Simulation summary

Task: estimate the r2SCAN+rVV10 result for zinc blende Al0.75Sc0.25N with Si on 2.08% of the cation sites and C on 2.08% of the anion sites (stress-free, one quasi-random Al35Sc12SiCN47 cell).
Answer: Al effective coordination number 4.0, mean bond length of aluminum atoms 1.909 Å, Sc effective coordination number 4.0, mean bond length of scandium atoms 2.066 Å, Si effective coordination number 4.0 and mean bond length of silicon atoms 1.804 Å

Task: estimate the r2SCAN+rVV10 result for rock salt AlN with Ca on 25% of the cation sites and Sn on 25% of the cation sites (stress-free, one quasi-random Al24Ca12Sn12N48 cell).
Answer: Al effective coordination number 4.7, mean bond length of aluminum atoms 2.027 Å, Sn effective coordination number 5.8, mean bond length of tin atoms 2.200 Å, Ca effective coordination number 5.7 and mean bond length of calcium atoms 2.373 Å

Task: estimate the r2SCAN+rVV10 result for B1-phase AlN with Li occupying 4.17% and Ta occupying 4.17% of cation sites (zero pressure, one Al₄₄Li₂Ta₂N₄₈ SQS).
Answer: Al effective coordination number 5.9, mean bond length of aluminum atoms 2.020 Å, Ta effective coordination number 5.8, mean bond length of tantalum atoms 2.054 Å, Li effective coordination number 5.8 and mean bond length of lithium atoms 2.121 Å

Q: What does r2SCAN+rVV10 give for layered hexagonal (held flat) AlN with P on 8.33% of the anion sites (stress-free, Al48P4N44 cell)?
A: The Al effective coordination number is 4.2, the mean bond length of aluminum atoms is 1.961 Å, the N effective coordination number is 4.2, the mean bond length of nitrogen atoms is 1.948 Å, the P effective coordination number is 5.0 and the mean bond length of phosphorus atoms is 2.202 Å.

Task: estimate the r2SCAN+rVV10 result for zinc-blende-type AlN alloyed with Be and Sn at cation fractions of 12.5% and 12.5%, respectively (zero pressure, one Al₃₆Be₆Sn₆N₄₈ SQS).
Answer: Al effective coordination number 4.0, mean bond length of aluminum atoms 1.891 Å, Sn effective coordination number 4.0, mean bond length of tin atoms 2.042 Å, Be effective coordination number 3.9 and mean bond length of beryllium atoms 1.825 Å

Task: estimate the r2SCAN+rVV10 result for rock salt AlN with Be on 18.8% of the cation sites and compensating vacancies on 6.25% of the N sites (stress-free, one quasi-random Al39Be9N45 cell).
Answer: Al effective coordination number 5.5, mean bond length of aluminum atoms 1.994 Å, Be effective coordination number 3.3, mean bond length of beryllium atoms 1.757 Å, N effective coordination number 5.2 and mean bond length of nitrogen atoms 1.949 Å

Task: estimate the r2SCAN+rVV10 result for layered hexagonal AlN alloyed with Ga and Y (16.7% and 16.7% of the cation sublattice, respectively), flat layers imposed (zero pressure, one Al₃₂Ga₈Y₈N₄₈ SQS).
Answer: Al effective coordination number 4.2, mean bond length of aluminum atoms 1.956 Å, Ga effective coordination number 4.1, mean bond length of gallium atoms 2.000 Å, Y effective coordination number 4.8 and mean bond length of yttrium atoms 2.218 Å

Task: estimate the r2SCAN+rVV10 result for layered hexagonal (held flat) AlN with Li on 2.08% of the cation sites and Hf on 4.17% of the cation sites (stress-free, one quasi-random Al45Hf2LiN48 cell).
Answer: Al effective coordination number 4.6, mean bond length of aluminum atoms 1.947 Å, Hf effective coordination number 4.9, mean bond length of hafnium atoms 2.066 Å, Li effective coordination number 4.8 and mean bond length of lithium atoms 2.076 Å

Task: estimate the r2SCAN+rVV10 result for zinc-blende-type AlN alloyed with B and Y at cation fractions of 4.17% and 4.17%, respectively (zero pressure, one Al₄₄B₂Y₂N₄₈ SQS).
Answer: Al effective coordination number 4.0, mean bond length of aluminum atoms 1.893 Å, Y effective coordination number 4.0, mean bond length of yttrium atoms 2.170 Å, B effective coordination number 3.9 and mean bond length of boron atoms 1.675 Å

Task: estimate the r2SCAN+rVV10 result for wurtzite AlN with Fe on 8.33% of the cation sites (stress-free, one quasi-random Al44Fe4N48 cell).
Answer: Al effective coordination number 4.0, mean bond length of aluminum atoms 1.890 Å, Fe effective coordination number 4.0, mean bond length of iron atoms 1.960 Å, N effective coordination number 4.0 and mean bond length of nitrogen atoms 1.895 Å

Q: What does r2SCAN+rVV10 give for layered hexagonal AlN alloyed with Be and Ti (12.5% and 12.5% of the cation sublattice, respectively), flat layers imposed (zero pressure, one Al₃₆Be₆Ti₆N₄₈ SQS)?
A: The Al effective coordination number is 4.5, the mean bond length of aluminum atoms is 1.936 Å, the Ti effective coordination number is 4.6, the mean bond length of titanium atoms is 1.956 Å, the Be effective coordination number is 3.7 and the mean bond length of beryllium atoms is 1.848 Å.

Task: estimate the r2SCAN+rVV10 result for zinc-blende-type Al₀.₆₇Sc₀.₃₃N alloyed with Ca and Si at cation fractions of 2.08% and 2.08%, respectively (zero pressure, one Al₃₀Sc₁₆SiCaN₄₈ SQS).
Answer: Al effective coordination number 4.0, mean bond length of aluminum atoms 1.911 Å, Sc effective coordination number 4.0, mean bond length of scandium atoms 2.073 Å, Ca effective coordination number 4.0 and mean bond length of calcium atoms 2.242 Å